{"compound": "fluorinated α-Al2O3(0001), with 10.2 F per nm²", "system": "ligand transfer F* + SiCl4 → Cl* + SiFCl3, which hands Cl to a top Al atom (originally bonded to 2 O and 2 F; already with 1 Cl in place of as many F), 1.37 nm² cell", "method": "rev-vdW-DF2//r2SCAN+rVV10", "remark": "r2SCAN+rVV10 missed its lab check on barriers; a lower path may exist; other bonds change too; the product has a lower form; the starting surface has a lower form", "overall barrier including desorption (largest rise from any state to a later one) [eV]": 2.40}